## SbS$_2$ [C2/m], +1% biaxial strain in the (001) plane, other dimensions held
HSE06+D3(BJ) results
remark: doubtful: the cell may not be fully relaxed; without LO-TO splitting
maximum zone-center phonon frequency (no LO-TO splitting): 514 cm^-1

## Ag2CuAuSb2 [P-4m2]
vdW-DF2 results
volume: 23 Å³/atom

## PbHg$_2$ZnTe$_4$ [P3m1]
GW (G₀W₀@HSE06) results
remark: doubtful: the step to a band edge, which was taken from another method's bands, may not hold here
computed minimum direct band gap: 0.770 eV

## Bi$_3$Sb$_2$Se [P$\bar{3}$m1]
DFT (PBEsol) results
volume: 30 Å³/atom